Computed values

We ran HSE12s on WCr (space group P4/nmm) and found that its computed band gap is 0.00 eV. When a (100) thin film of Ti3PdAl2 (approximately 10 Å in thickness, {110}-oriented in the parent tetragonal frame, indium in place of the outermost aluminum) is calculated with r2SCAN (remark: doubtful), the density of states within about 0.2 eV of the Fermi level is 0.728 states/eV per atom, the spin polarisation near the Fermi level is 9.35 % and the largest spin moment on one atom is 0.994 μB. We ran r2SCAN+SOC on a (11-20)-oriented Hf3ZrC2N2 surface (space group R3m) (6.5 Å thick) and found that its work function is 3.25 eV. When SrV3O7 (space group Pmmn) is calculated with r2SCAN+rVV10, the largest spin moment on one atom is 0.779 μB. We ran r2SCAN+rVV10 on a (100)-oriented MnAg3Se4 surface (space group I-42m) (14.6 Å thick) and found that its work function is 5.77 eV. When Ca2AgZn3Sn4 (space group P-4m2) is calculated with r2SCAN+rVV10, the density of states within about 0.4 eV of the Fermi level is 0.230 states/eV per atom. When a free-standing 2D crystal of GdSI (space group Pmmn) (2-layer slab) is calculated with rVV10, the hole mass (harmonic mean over directions) is 0.401 m_e and the largest spin moment on one atom is 6.927 μB. We ran r2SCAN on a (010)-oriented Pd4CuSn surface (space group C2/m) (12.9 Å thick) and found that its work function is 4.49 eV.